Within MACE-MPA-0 (machine-learned potential), magnesium tin nitride (P3m1) (at 4 GPa) (remark: without LO-TO splitting) is found to have a highest zone-center phonon of 647 cm-1.
Within DFT (PBE), HgCdTe2 (P-4m2) (on the lattice of HgZnTe2) is found to have a mean distance to the nearest neighbour of 2.776 Å and a mean distance from the Cd site to its 4 nearest neighbours of 2.772 Å.
Within MACE-MPA-0 (machine-learned potential), GeBiSbTe4 (I-4m2) is found to have a volume of 32.9 Å³/atom.
In2GaP2As (P3m1) (+2% biaxial strain in the (10-10) plane) was studied in DFT (PBEsol), where its volume equals 25.1 Å³/atom.
Within DFT (LDA), ZrSnO4 (P-3m1) is found to have a volume of 13.1 Å³/atom.
Within PBE+D3(BJ), TiSnS3Se (P3m1) is found to have a density of 4.466 g/cm³, a mean distance to the nearest neighbour of 2.526 Å, a lattice constant a of 3.572 Å, a lattice constant c of 11.50 Å and a mean distance from the Ti site to its 6 nearest neighbours of 2.460 Å.
In4Se3S (P3m1) (P3m1 order with 0% unlike pairs) was studied in HSE06@PBE, where its computed band gap equals 1.03 eV.
Within DFT (PBE), cadmium orthosilicate (Pbam) (remark: without LO-TO splitting) is found to have a highest zone-center phonon of 734 cm-1.
Within MACE-MPA-0 (machine-learned potential), V2Nb2MoC5 (R-3m) is found to have a bulk modulus of 323 GPa.
CsRb3Co2O5 (C2/c) was studied in DFT (r2SCAN), where its largest spin moment on one atom equals 2.810 μB.
ZnIn4SnN6 (Cm) was studied in optB88-vdW, where its formation energy equals -0.04 eV/atom.
Fe (Fm-3m) was studied in DFT (PBE) (remark: doubtful), where its density of states within about 0.2 eV of the Fermi level equals 1.734 states/eV per atom, its mean Fermi velocity equals 3.558 10⁵ m/s, its shear modulus (Hill average) equals 173.6 GPa, its Young's modulus (Hill average) equals 432.7 GPa, its elastic constant C11 equals 423.6 GPa and its elastic constant C12 equals 214.3 GPa. When Fe (α, Im-3m) is measured, the shear modulus is 82 GPa (293 K) and the Young's modulus is 200 GPa.
InGa2AlSb4 (Pm) was studied in mBJ, where its hole mass (harmonic mean over directions) equals 0.087 m_e.
Within DFT (LDA), BaPbZr2O6 (P4/mmm) (-1% biaxial strain in the (001) plane) is found to have an electron effective mass of 0.87 m_e.
Within DFT (PBEsol), Ag3Cu2NiSn2 (Pm) (+1.5% biaxial strain in the (001) plane) is found to have a lattice constant a of 5.016 Å, a lattice constant b of 4.540 Å, a lattice constant c of 5.632 Å, a density of 9.668 g/cm³, a mean distance to the nearest neighbour of 2.703 Å and a shortest distance from Ni to its first shell of neighbours of 2.618 Å.
Within PBE0@PBE, GeSi3O8 (C2/m) (-3% biaxial strain in the (100) plane) is found to have a computed smallest direct gap of 7.044 eV.
Within PBE+U, Na4Li3Mn5O12 (C2/m) is found to have a volume of 10.2 Å³/atom.
GaInAl2N4 (P2/m) (on the lattice of ScInAl2N4) was studied in DFT (LDA), where its computed band gap equals 1.06 eV.
Within DFT (PBE), DyFe3Ga9 (C2/m) is found to have a formation energy of -0.23 eV/atom.
Fe2CoMnB2 (Fmm2) was studied in MACE-MPA-0 (machine-learned potential), where its formation energy equals -0.31 eV/atom.
TiSi3O8 (P-4m2) (+2% uniaxial strain along [001], other dimensions held) was studied in DFT (r2SCAN), where its mean distance to the nearest neighbour equals 1.636 Å, its shortest distance from Ti to its first shell of neighbours equals 1.801 Å and its longest distance from Ti to its first shell of neighbours equals 1.801 Å.
Within revPBE, GaAlNAs (P3m1) (+4.5% shear strain between [0001] and [1-100]) is found to have a density of states within about 0.2 eV of the Fermi level of 0.139 states/eV per atom.
Within hybrid DFT (HSE06), half-Heusler TiPdSn is found to have a computed band gap of 0.81 eV.
Cd2ZnS2Se (Imm2) (-1.2% uniaxial strain along [010]) was studied in HSE06@PBE, where its computed smallest direct gap equals 2.104 eV.
Ga6AlInP8 (Pm) (+0.8% uniaxial strain along [010]) was studied in HSE06@PBE, where its computed smallest direct gap equals 2.108 eV.
Fe3Co8Pd (P2/m) (-2% biaxial strain in the (010) plane) was studied in DFT (PBEsol), where its longest distance from Pd to its first shell of neighbours equals 2.547 Å and its strain normal to the (010) plane equals 2.536 %.
PTO (P4mm) was studied in DFT (PBEsol), where its computed smallest direct gap equals 2.215 eV.
Within DFT (PBE), Hf2ZrCN2 (C2/m) (C2/m order) is found to have a density of states within about 0.4 eV of the Fermi level of 0.260 states/eV per atom and an energy relative to the C2 order of -0.894 meV/atom.
Within PBE+D3(BJ), Al2SeS (P3m1) (+1.6% biaxial strain in the (0001) plane, other dimensions held) is found to have a mean distance to the nearest neighbour of 2.399 Å, a shortest distance from Se to its first shell of neighbours of 2.443 Å and a longest distance from Se to its first shell of neighbours of 2.444 Å.
Within DFT (PBEsol), W4MoN5 (P-6m2) (-2% biaxial strain in the (0001) plane) is found to have a lattice constant a of 2.789 Å, a lattice constant c of 14.55 Å, a density of 15.27 g/cm³, a mean distance to the nearest neighbour of 2.159 Å, a shortest distance from N to its first shell of neighbours of 2.136 Å and a longest distance from N to its first shell of neighbours of 2.196 Å.
OsTeSe (Pmn21) was studied in DFT (PBEsol) (remark: without LO-TO splitting), where its highest zone-center phonon equals 267 cm-1.
RuTaAg2 (Imm2) (at 3 GPa) was studied in DFT (LDA), where its density of states within about 0.2 eV of the Fermi level equals 0.535 states/eV per atom and its mean Fermi velocity equals 3.893 10⁵ m/s.